Simulation summary

| Crystal | System | Functional | Remark | E(substitutional H) − E(most stable H state there) [eV] | Interstitial H energy relative to the most stable H site there [eV] |
|---|---|---|---|---|---|
| H transport along the coincidence interface of Ir(111) with TaN(0001) of WC type, N-terminated | 16:13 supercell match, relative rotation 13.9°, with the strain (2.7% and 2.7%) applied to TaN | PBEsol | the same calculation in r2SCAN missed its lab check; an idealized interface | 0.00 | 0.09 |
| H diffusion along the coincidence interface of Cu(111) with two sheets of graphene | graphene strained by -1.5% and -1.5% to fit a 12:13 surface-cell match at 16.1° rotation | RPBE+D4 | the same calculation in r2SCAN missed its lab check; an idealized interface | 1.23 | 0.00 |
| hydrogen diffusion along the Σ11 (113)[11̄0] symmetric tilt grain boundary in face-centered cubic gold | - | r²SCAN | this method missed its lab check | 0.33 | 0.00 |
| H diffusion along the coincidence interface of Cu(111) with Ta-terminated WC-type TaN(0001) | matched at 4:3 surface cells, rotated by 30°, TaN strained by -0.6% and -0.6% | RPBE | the same calculation in r2SCAN missed its lab check; an idealized interface | 0.52 | 0.00 |
| boundary diffusion of H along the Σ13 (510)[001] symmetric tilt GB in body-centered cubic Mo | - | r²SCAN | this method missed its lab check | 1.31 | 0.00 |